Simulation summary

| Formula | Space group | Functional | Arithmetic mean of the Voigt and Reuss shear moduli [GPa] | Aggregate Young's modulus Y (VRH) [GPa] | Elastic stiffness coefficient c11 [GPa] | Elastic stiffness coefficient c12 [GPa] | Elastic stiffness coefficient c44 [GPa] | Poisson's ratio (Hill) |
|---|---|---|---|---|---|---|---|---|
| cubic CaAgSb | F-43m | PBEsol | 28.52 | 73.33 | 87.99 | 41.58 | 32.73 | 0.286 |